When an Al–O defect pair (Al(Si)–O(i)) in β-Si3N4 (in its lowest form at each charge) is calculated with HSE06 hybrid DFT (remark: the supercell may bias an open shell's anisotropy; a charge isn't stable at this strain; not checked against measurements), the transition level above the valence band top at -2% biaxial strain in the (001) plane (+1/0) is -0.086 eV. We ran HSE06 hybrid DFT on Cu on Zn's site next to a vacancy of O in wurtzite ZnO (P63mc) (in its lowest form at each charge) (remark: it may have changed its form; not checked against measurements) and found that its transition level above the valence band top at -2% biaxial strain in the (001) plane (+2/+1) is 1.405 eV. We ran HSE06 hybrid DFT on a B–C defect pair (B(Al)–C(N)) in wurtzite AlN (P63mc) (in its lowest form at each charge) (remark: it may have changed its form; not checked against measurements) and found that its transition level above the valence band top at -2% biaxial strain in the (001) plane (+2/0) is 1.259 eV. We ran HSE06 hybrid DFT on Au on Ga's site in wurtzite GaN (P63mc) (in its lowest form at each charge) (remark: it may have changed its form; not checked against measurements) and found that its transition level above the valence band top at -2% biaxial strain in the (001) plane (+1/0) is 0.636 eV.